Relaxed structures from a DFT study of an Al vacancy near the interface of Al2O3 on Al0.25Ga0.75N(0001)

They can include metastable forms and reference structures, such as a clean host or a free molecule. Learned potentials proposed many of the starting structures, and made any amorphous part.

A periodic cell (Al141Ga112H8N150O158, charge +3), relaxed in HSE06:
569
Lattice="11.037 11.47 0 -11.92 11.47 0 -0.3357 -0.4538 23.5157" pbc="T T T"
N -8.429 12.357 0.019
N 3.055 12.355 0.028
N -6.339 14.645 0.036
N 5.13 14.65 0.047
N 2.531 3.998 0.13
N -0.529 4.796 0.134
N -3.634 5.499 0.084
N 0.805 10.088 0.083
N -3.192 13.861 0.148
N 2.088 15.465 0.116
N -0.964 16.258 0.112
N -4.073 16.955 0.066
N 0.362 21.564 0.067
N 0.356 1.687 0.212
N 4.713 6.281 0.215
N -4.56 8.597 0.192
N 6.924 8.583 0.195
N -0.08 13.15 0.214
N 8.285 13.871 0.171
N 4.269 17.766 0.226
N 1.733 7.079 0.296
N -1.441 7.849 0.337
N -7.534 9.332 0.253
N 3.946 9.317 0.285
N -2.361 10.931 0.31
N 9.118 10.918 0.341
N -5.386 11.633 0.323
N 6.095 11.631 0.334
N 1.294 18.553 0.283
N -1.873 19.307 0.315
Al -6.747 12.928 0.728
Al 4.735 12.927 0.739
Ga -9.738 13.649 0.729
Ga 1.742 13.651 0.731
Ga -4.57 15.185 0.685
Ga 6.91 15.193 0.694
Ga -1 3.008 0.767
Ga 1.223 5.252 0.816
Ga -1.907 6.005 0.822
Ga -4.939 6.77 0.79
Ga -8.913 10.627 0.76
Ga 2.567 10.621 0.776
Ga -0.526 11.338 0.81
Ga -1.444 14.475 0.751
Ga -7.598 15.926 0.772
Ga 3.873 15.941 0.769
Ga 0.78 16.728 0.8
Ga -2.346 17.466 0.799
Ga -5.377 18.222 0.783
Ga -0.086 19.826 0.849
Ga -0.96 22.813 0.813
Al 3.485 7.559 0.864
Ga 0.352 8.348 0.866
Ga -2.815 9.104 0.898
Ga 8.674 9.085 0.896
Al -5.818 9.838 0.864
Al 5.67 9.829 0.87
Al -3.639 12.187 0.879
Al 7.847 12.187 0.887
Al 3.041 19.051 0.853
N -0.969 2.979 2.719
N 4.308 4.491 2.73
N -4.96 6.807 2.748
N 6.517 6.798 2.736
N 3.389 7.559 2.749
N -8.932 10.675 2.722
N 2.543 10.673 2.745
N -6.755 12.869 2.674
N 4.721 12.869 2.691
N -9.773 13.646 2.705
N 1.707 13.642 2.721
N -1.413 14.444 2.709
N -4.529 15.198 2.687
N 6.951 15.204 2.695
N 3.867 15.968 2.732
N 2.951 19.038 2.741
N 1.232 5.308 2.77
N -1.873 6.023 2.78
N 0.383 8.312 2.808
N -2.76 9.1 2.821
N 8.723 9.093 2.812
N -5.824 9.896 2.753
N 5.656 9.892 2.756
N -0.541 11.374 2.758
N 10.945 11.379 2.755
N -3.683 12.156 2.761
N 7.799 12.159 2.764
N 0.792 16.779 2.758
N -2.313 17.487 2.758
N -0.054 19.784 2.792
Ga 2.542 3.981 3.347
Ga -7.618 9.376 3.345
Ga 3.866 9.362 3.343
Al -5.426 11.66 3.335
Al 6.065 11.654 3.327
Al -8.484 12.409 3.333
Al 2.995 12.403 3.345
Ga -0.094 13.171 3.344
Ga -3.197 13.95 3.349
Ga -6.289 14.667 3.317
Ga 5.194 14.678 3.312
Ga 2.101 15.46 3.334
Ga 4.306 17.765 3.35
Ga 0.361 1.705 3.356
Ga -0.534 4.755 3.388
Ga -3.653 5.512 3.362
Ga 4.75 6.281 3.35
Al 1.67 7.047 3.384
Ga -1.421 7.816 3.392
Ga -4.532 8.588 3.409
Ga 6.954 8.576 3.396
Ga 0.792 10.117 3.399
Ga -2.327 10.896 3.397
Ga 9.163 10.892 3.386
Ga 8.29 13.952 3.354
Ga -0.979 16.224 3.372
Ga -4.094 16.975 3.35
Al 1.233 18.524 3.37
Ga -1.855 19.28 3.373
Ga 0.364 21.593 3.391
N -5.407 11.66 5.242
N 6.087 11.658 5.229
N 0.305 1.736 5.315
N -2.702 2.488 5.32
N 2.532 3.991 5.302
N -3.675 5.556 5.324
N -6.69 6.324 5.316
N 4.787 6.321 5.306
N 1.645 7.05 5.287
N 6.986 8.569 5.346
N -7.645 9.399 5.299
N 3.834 9.388 5.301
N -10.658 10.139 5.338
N 9.17 10.848 5.343
N -8.525 12.38 5.253
N 2.955 12.368 5.308
N -0.151 13.197 5.32
N -3.152 13.955 5.316
N -6.287 14.695 5.277
N 5.2 14.704 5.28
N 2.095 15.466 5.3
N -1.001 16.186 5.339
N -4.119 17.025 5.308
N 1.217 18.518 5.274
N -1.89 19.318 5.326
N -0.56 4.721 5.353
N -1.455 7.853 5.355
N -4.495 8.574 5.369
N 0.8 10.133 5.36
N -2.317 10.851 5.361
Ga 4.772 12.917 5.849
Ga 2.089 2.206 5.94
Al -0.978 2.97 5.945
Ga -4.062 3.748 5.913
Ga 4.309 4.518 5.887
Ga -1.881 6.037 5.924
Al -4.956 6.819 5.912
Al 6.519 6.818 5.903
Ga -8.055 7.598 5.905
Ga 3.42 7.575 5.906
Al -2.755 9.1 5.944
Al 8.73 9.094 5.919
Ga -5.856 9.882 5.908
Ga 5.638 9.874 5.888
Al -8.934 10.646 5.915
Al 2.529 10.594 5.898
Ga -3.651 12.163 5.924
Ga 7.853 12.16 5.917
Ga -6.757 12.912 5.891
Ga 1.618 13.698 5.886
Al -1.439 14.445 5.935
Ga -4.522 15.219 5.906
Ga 3.875 15.993 5.883
Ga 0.766 16.746 5.938
Ga -2.329 17.512 5.906
Ga -0.104 19.815 5.921
Ga -0.09 -0.068 5.951
Ga 1.214 5.264 5.955
Ga 0.331 8.331 5.954
Ga -0.553 11.397 5.967
N 4.253 4.519 7.828
N -4.957 6.821 7.811
N 6.515 6.835 7.795
N 3.411 7.628 7.849
N 8.748 9.115 7.818
N 5.592 9.908 7.825
N -8.918 10.625 7.819
N -6.776 12.935 7.844
N 4.737 12.933 7.845
N 3.822 15.971 7.837
N -0.059 -0.03 7.911
N 2.047 2.251 7.92
N -0.989 2.926 7.862
N -4.052 3.713 7.877
N 1.236 5.255 7.942
N -1.872 6.03 7.874
N -8.049 7.637 7.864
N 0.329 8.343 7.934
N -2.733 9.125 7.855
N -5.902 9.893 7.861
N 2.523 10.589 7.853
N -3.652 12.193 7.895
N 7.842 12.194 7.887
N 1.602 13.712 7.931
N -1.435 14.394 7.856
N -4.501 15.196 7.861
N 0.801 16.711 7.927
N -2.315 17.503 7.851
N -0.103 19.808 7.872
N -0.523 11.442 7.959
Ga 2.955 12.401 8.11
Ga -6.735 6.313 8.411
Ga 4.742 6.319 8.421
Ga -4.532 8.64 8.436
Ga 6.955 8.642 8.436
Al -3.201 13.947 8.441
Ga -6.316 14.728 8.424
Ga 5.184 14.731 8.435
Ga -4.098 17.022 8.449
Al 0.325 1.709 8.535
Al -2.731 2.467 8.456
Al 2.56 3.992 8.476
Ga -0.579 4.735 8.506
Ga -3.645 5.537 8.46
Ga 1.677 7.075 8.522
Ga -1.447 7.803 8.523
Al -7.632 9.399 8.458
Al 3.887 9.36 8.464
Ga -10.673 10.116 8.521
Ga -2.32 10.911 8.53
Ga 9.203 10.895 8.479
Ga -5.448 11.683 8.491
Ga 6.073 11.659 8.485
Ga -8.54 12.413 8.499
Al -0.142 13.187 8.525
Al 2.124 15.468 8.46
Ga -1.034 16.216 8.48
Ga 1.229 18.557 8.477
Ga -1.87 19.283 8.49
Ga 0.744 10.112 8.557
N -2.711 2.496 10.348
N -6.732 6.276 10.341
N 4.747 6.295 10.342
N 4.005 9.338 10.275
N -3.187 13.975 10.325
N 2.629 4.012 10.39
N -3.682 5.559 10.42
N -4.551 8.72 10.379
N 6.97 8.733 10.373
N -7.633 9.433 10.36
N 9.243 10.893 10.431
N -6.348 14.765 10.358
N 5.159 14.773 10.384
N 2.197 15.478 10.384
N -4.127 17.044 10.397
N -1.851 19.248 10.44
N 0.293 1.707 10.49
N -0.618 4.723 10.484
N 1.666 7.092 10.515
N -1.469 7.76 10.482
N -10.627 10.069 10.489
N -2.335 10.931 10.515
N -5.506 11.698 10.455
N 6.053 11.684 10.468
N -8.578 12.385 10.47
N -0.174 13.195 10.502
N -1.062 16.198 10.456
N 1.248 18.548 10.451
O 0.443 10.039 10.572
N 2.789 12.113 10.57
Ga -4.05 3.766 10.936
Ga 1.224 5.231 10.895
Ga -4.999 6.888 10.926
Ga 6.481 6.905 10.941
Ga -4.562 15.237 10.887
Ga 0.749 16.767 10.851
Al -1.021 2.953 11.043
Al 4.36 4.588 10.981
Ga -7.993 7.625 10.957
Ga 3.501 7.672 10.976
Ga -2.757 9.122 11.031
Ga 8.763 9.121 10.995
Al -5.905 9.928 10.981
Al 5.59 9.901 10.998
Ga -3.729 12.218 11.047
Ga 7.925 12.158 11.043
Ga -6.835 13.017 11.016
Al -1.548 14.473 11.037
Al 3.928 16.048 11.026
Ga 2.071 2.259 11.064
Al -8.933 10.628 11.104
N 2.694 11.13 11.086
Ga -0.11 19.768 11.132
Ga -1.959 6.004 11.181
Ga 0.263 8.214 11.188
Ga -11.96 11.314 11.176
Ga 5.108 13.1 11.224
Ga 1.401 13.985 11.189
Ga -2.411 17.519 11.159
Ga -0.653 11.444 11.283
H 7.885 12.195 12.586
H -3.686 12.266 12.582
O 1.113 5.001 12.721
O -4.913 7.327 12.697
O 6.602 7.397 12.707
O -6.136 9.894 12.726
O 6.789 14.727 12.742
O -4.633 14.89 12.713
O -7.216 16.261 12.749
O 0.703 16.532 12.672
O -7.619 7.491 12.76
O 3.882 7.547 12.792
O 5.338 9.995 12.765
O 4.265 13.405 12.828
O -7.216 13.53 12.823
O 4.212 16.18 12.811
O -2.838 20.453 12.82
O -1.113 2.973 12.87
O -2.378 8.926 12.869
O -8.885 10.8 12.904
O -1.568 14.484 12.851
O 1.857 2.446 12.986
O -2.499 6.099 13.032
O 1.36 13.965 13.007
O -2.934 17.598 12.991
O -0.207 19.389 13.033
O -0.68 22.224 12.979
O 0.218 7.912 13.13
O -0.478 11.445 13.406
Al -3.379 7.604 13.53
Al -3.751 19.139 13.548
O 2.671 11.431 13.589
Al -6.263 14.88 13.612
Al -2.77 2.814 13.736
Al 0.486 3.555 13.674
Al -6.168 8.281 13.69
Al 5.345 8.305 13.711
Al -3.259 14.342 13.734
Al 5.111 14.781 13.707
Al -0.023 15.185 13.673
Al 3.995 6.081 13.782
Al 0.825 6.348 13.818
Al -7.32 10.708 13.815
Al 3.51 17.533 13.785
Al 0.384 17.898 13.773
Al 4.274 10.77 13.941
Al -1.335 20.702 13.939
Al -8.612 13.641 13.985
Al 2.702 13.35 14.06
Al -1.017 8.93 14.181
Al -10.35 11.185 14.195
Al 1.087 11.199 14.354
O -0.822 16.831 14.533
O -0.395 5.326 14.601
O 2.414 6.181 14.635
O -3.283 12.723 14.562
O 8.187 12.726 14.637
O 1.946 17.653 14.638
O -4.506 8.494 14.74
Al -2.172 5.661 14.831
O 6.978 8.556 14.756
Al -1.78 11.834 14.849
O -6.455 11.904 14.775
Al -2.613 17.177 14.785
O -6.388 6.75 14.898
O 5.111 6.792 14.911
O -7.219 9.295 14.866
O 4.313 9.334 14.924
O 3.62 14.746 14.888
O -7.751 14.989 14.851
O 0.407 0.826 15.042
O -2.515 3.92 15.037
O -1.856 7.551 15.048
O -8.884 12.189 15.012
O -5.19 14.367 15.022
O -2.883 15.417 15.02
O -2.342 19.061 14.991
O -2.05 10.136 15.137
O 9.473 10.207 15.118
O 4.884 12.007 15.055
O 6.191 14.359 15.122
O 0.291 21.138 15.116
O 0.617 9.703 15.173
Al 9.708 11.93 15.259
O 0.413 14.901 15.348
O 0.853 3.364 15.404
Al -4.933 12.534 15.381
O 1.555 12.574 15.39
Al 6.588 12.578 15.518
O -4.405 17.29 15.536
O -3.967 5.827 15.556
Al 8.03 9.513 15.846
Al -3.529 9.5 15.855
Al -4.998 7.197 16.013
Al 6.525 7.219 16.015
Al -4.002 4.113 16.209
Al -4.397 15.566 16.179
Al -0.097 4.746 16.343
O -4.365 10.932 16.282
Al -7.442 12.232 16.348
O -1.173 12.715 16.265
Al -0.56 16.217 16.296
Al 2.378 6.361 16.407
O 7.221 10.972 16.393
Al 1.905 17.821 16.414
Al 0.461 13.494 16.549
Al 0.557 1.931 16.551
Al -7.454 9.033 16.561
Al 4.062 9.024 16.61
Al -7.56 15.327 16.591
Al 3.867 15.277 16.596
O -8.969 8.102 16.709
O 2.518 8.13 16.687
Al 4.281 12.262 16.749
O -1.179 1.309 16.767
O -1.733 5.659 16.833
O 0.743 6.191 16.81
Al 0.974 9.079 16.823
O -2.169 17.109 16.783
O 0.274 17.639 16.819
Al 0.535 20.573 16.759
Al -2.274 18.897 16.938
Al -1.853 7.434 16.989
O -3.51 8.14 16.987
O -5.769 12.81 16.996
O -3.935 19.616 16.984
O -8.104 13.741 17.143
O -6.182 7.929 17.214
O 5.318 7.915 17.241
O 5.878 12.841 17.205
O -5.961 15.838 17.23
O 5.454 15.851 17.232
O 3.278 5.124 17.276
O -0.687 8.752 17.322
O -7.52 10.666 17.293
O 3.404 13.695 17.281
O 2.799 16.553 17.254
O -1.126 20.235 17.289
O 4.011 10.641 17.399
O -0.548 14.833 17.49
O -0.187 3.419 17.563
O -3.326 15.04 17.584
O -2.991 3.68 17.681
Al -2.111 13.727 17.657
Al -4.752 11.715 17.828
Al -1.837 2.387 17.976
Al 6.858 11.667 17.999
O -10.409 12.784 17.98
O -3.218 12.388 18.234
O 1.106 12.876 18.201
O -9.925 9.797 18.346
O 1.575 9.791 18.374
Al -2.799 16.586 18.531
Al -2.403 5.21 18.583
O 8.124 12.557 18.691
Al -8.636 13.704 18.826
O -2.186 18.507 18.826
O -1.758 7.093 18.878
Al -6.421 7.583 18.946
Al 5.081 7.546 18.963
Al -1.19 9.198 19.008
Al 2.845 13.707 19.001
Al -1.61 20.697 18.959
O -5.544 10.738 19.07
O 5.961 10.654 19.131
Al -10.376 11.385 19.091
Al -6.014 15.977 19.052
Al 5.443 16.011 19.06
O 2.119 3.59 19.211
O -7.739 8.743 19.246
O -2.785 9.985 19.241
O 8.699 9.998 19.181
Al -7.376 10.579 19.215
O -0.613 10.903 19.173
Al 1.102 11.365 19.156
O -1.054 22.396 19.194
Al 2.939 5.212 19.253
O 4.664 5.884 19.294
O 1.685 6.549 19.346
O 3.751 8.697 19.28
Al 4.149 10.517 19.329
O -1.381 13.484 19.326
Al -0.143 14.757 19.313
O 1.684 15.101 19.257
Al 2.477 16.714 19.262
O 4.198 17.383 19.281
O 1.245 18.042 19.325
Al 0.3 3.376 19.351
O -0.88 2.072 19.503
O -0.832 4.838 19.502
Al -2.073 11.838 19.493
O 3.027 11.942 19.524
O -8.52 11.99 19.462
O -7.125 14.641 19.534
O -1.225 16.256 19.455
O -4.355 16.502 19.538
Al 1.493 19.842 19.516
O -3.959 5.11 19.581
Al 1.952 8.346 19.555
Al 9.464 11.88 19.618
O 4.379 14.659 19.591
Al -0.186 6.559 19.717
Al 7.161 9.528 19.741
Al -4.375 9.61 19.734
Al -0.628 18.011 19.663
O -5.001 8.025 19.808
O 6.505 7.96 19.827
O -0.334 19.876 19.94
O 0.127 8.408 19.968
O -10.328 11.118 21.016
O 1.159 11.096 21.037
O 0.557 3.549 21.228
O 3.054 5.032 21.176
O -7.489 10.529 21.184
O 4.011 10.485 21.246
O -2.665 12 21.21
O -5.199 13.467 21.197
O 0.083 14.91 21.212
O 2.59 16.524 21.196
O -9.435 8.586 21.335
O 8.868 11.988 21.32
O 6.278 13.459 21.253
O 2.051 8.566 21.367
O -8.517 13.666 21.426
O 2.934 13.659 21.38
Al -6.692 14.312 21.42
O -6.115 16.139 21.41
O -1.11 17.718 21.428
O -2.546 3.766 21.487
Al -3.893 5.047 21.533
O -0.676 6.282 21.47
O 7.272 9.628 21.503
O -4.253 9.677 21.502
Al 4.804 14.334 21.454
O -2.973 15.214 21.47
O 5.347 16.163 21.45
Al -4.316 16.489 21.5
O -3.47 6.845 21.609
O 4.826 7.534 21.611
O -6.666 7.555 21.598
O -1.451 9.196 21.624
Al -8.738 11.84 21.555
Al 2.757 11.819 21.571
O -3.893 18.281 21.599
O -1.886 20.654 21.625
Al 0.034 20.988 21.632
Al -0.888 4.46 21.738
Al 0.477 9.499 21.656
Al 1.78 15.024 21.74
Al -1.319 15.902 21.707
Al 2.246 3.553 21.765
Al -4.865 7.993 21.762
Al 6.633 7.958 21.776
Al -3.593 13.503 21.771
Al 7.896 13.504 21.794
Al 4.478 5.79 21.866
Al -7.816 8.923 21.902
Al 3.671 8.88 21.944
Al 4.017 17.286 21.879
Al -1.861 7.458 22.027
Al -2.734 10.405 22
Al 8.761 10.378 22.043
Al -2.281 18.906 22
H 0.01 1.213 22.708
H -0.413 12.683 22.71
H 1.368 6.648 22.794
H -5.693 11.155 22.815
H 5.784 11.159 22.826
H 0.934 18.124 22.779
